regular Si-O bond near the interface of Al2O3 on Si(001), 0.0 Å into the Si from interface 1, the upper (001) face of Si against Al2O3, total charge 0, reaction: Si-O + H2 → Si-H + H-O; HSE06 + transition-state theory with a kT/h prefactor (remark: one path at one site in one model; not checked against measurements); log₁₀ of the forward reaction rate (s⁻¹) including zero-point energy at 125 °C -17.8; log₁₀ of the forward reaction rate (s⁻¹) including zero-point energy at 400 °C -5.0; log10 of the backward rate constant in s⁻¹, including ZPE correction, at 125 °C 6.2; log10 of the backward rate constant in s⁻¹, including ZPE correction, at 400 °C 9.2
(101) surface of α-cristobalite SiO2 with a single-silanol density of 4.9 nm⁻², etch step (*NH)2(*O)SiF + HCl(g) → (*NH)2SiClF + *OH (HCl breaking the Si-O back bond; NH in place of two of the site's O neighbours), computational cell spanning 1.63 nm² in the surface plane; transition-state theory on r²SCAN+rVV10 (remark: this method missed its lab check on barriers); log10 of the elementary-step rate per free surface site in s⁻¹ from the gas at p = 1 Torr and T = 25 °C -24.3; log10 of the elementary-step rate per free surface site in s⁻¹ from the gas at p = 1 Torr and T = 250 °C -13.0; log10 of the elementary-step rate per free surface site in s⁻¹ from the gas at p = 1 Torr and T = 600 °C -6.8; base-10 logarithm of the first-order rate constant in s⁻¹ for reaction of the adsorbed reactant at 25 °C -22.3; base-10 logarithm of the first-order rate constant in s⁻¹ for reaction of the adsorbed reactant at 250 °C -7.7; base-10 logarithm of the first-order rate constant in s⁻¹ for reaction of the adsorbed reactant at 600 °C 0.1
gas-phase fragmentation of the MoO(OH)⁻ anion to O⁻ and neutral Mo(OH); ωB97M-V//ωB97X-D3(BJ) (remark: not checked against measurements; unsure, as CCSD(T) disagrees); E_diss at 0 K 6.10 eV
a free-standing (001) film of 9 cation layers cut from rutile (P42/mnm) TiO2, bare; PBEsol on r²SCAN+rVV10 geometries (remark: not checked against measurements; these methods wrongly put other TiO2 phases below rutile); E − E_bulk(rutile, P42/mnm) 431.3 meV per cation
the reaction SiH2N(CH3)2* → SiHN(CH3)2* + H* on Si-terminated CoSi2(111); rev-vdW-DF2 (remark: this method missed its lab check); E_TS − E_IS, with the adsorbed reactant as initial state 0.60 eV
O-site N in amorphous In-Ga mixed oxide ([In]:[Ga] = 1:1), mean of 9 sites, defect anion surrounded by 1 In and 2 Ga, Fermi energy at the conduction band edge, with respect to 1/2 N2 and 1/2 O2; HSE (remark: a learned potential made the glass; not checked against measurements, and a related check on crystals missed; a single hole may be bound too weakly); charged-state formation energy (q = 0) 4.67 eV
aqueous species Al(NH2OH)(OH)(H2O)4²⁺, octahedral, singlet, ligand bound by 1 O on N, protonated at amine N; ligand, in any protonation state: hydroxylamine; ωB97M-V/SMD//B3LYP-D4 with 12 explicit outer waters; total intrinsic atomic orbital (IAO) charge on the outer waters 0.55 e
a-InGaZnO4 model prepared by cooling at 270 K/ps, In atom (bonded to 5 O; 3.89 Å from the defect) at interstitial H (charge -1; as H on metal; nearest metals Zn at 1.7 Å, In at 1.8 Å, Zn at 2.9 Å, Ga at 3.2 Å and In at 3.4 Å); r²SCAN (remark: not checked against measurements; a learned potential made the glass; usually not the lowest form at this charge; includes a lasting rearrangement of the glass; without the cell's charged background, about 0.2 eV higher per unit of positive charge; with the core hole its sign may differ); initial-state In 1s core-level shift (CLS) from the mean In binding energy in the defect-free film -0.21 eV; ΔE_B(In 1s, initial state) with respect to the same site in the defect-free cell -0.69 eV
amorphous Si3N4 with 4.3 NH2 and 4.3 NH per nm², inhibitor layer of pinacolborane (bound by HBpin + H* → BC6H12O2* + H2), 1.16 nm² cell; rev-vdW-DF2//r²SCAN+rVV10 (remark: r2SCAN+rVV10 missed its lab check on layers' densities and losses; one patch of a glass that a learned potential made; the slab has a lower form); saturation uptake per unit area, until sites run out or further molecules gain over 0.5 eV less than the first 1.7 molecules per nm²
dissociative electron ionisation of an isolated SeOF2 molecule into SeF2⁺, atomic oxygen and 2 outgoing electrons; PBE0-D3(BJ)//ωB97X-D3(BJ) (remark: not checked against measurements); thermochemical threshold E_th(0 K) 14.24 eV
an N vacancy in a stack of orthorhombic Hf0.5Zr0.5O2 between TiN(111) electrodes, 3.5 Å inside the electrode from interface 1, at a site bonded to 6 Ti, 6.3×10¹³ per cm²; GGA-PBEsol (remark: one site in one model; the oxide holds a little charge at the Fermi level; only its sign was checked against measurements); electron barrier shift (positive for an increase in effective work function) 0.02 eV
non-crystalline SiCN hydrogenated to 39 at.% H (cell formula Si36N22C28H54), reaction Si-CH3 + NH3 → Si-NH2 + CH4 of one molecule with one Si-CH3 bond, at one 1.87 Å bond picked for a low transition state, with the attacked Si bonded to 2 N and 2 C, and the leaving C to 3 H and 1 Si at angles of 109°, 110° and 114° to the bond, before the molecule comes; r²SCAN+rVV10 (remark: the glass is a bond-switching model); Bader charge on Si at the site of attack 2.90 e; QTAIM charge of the leaving C atom -0.70 e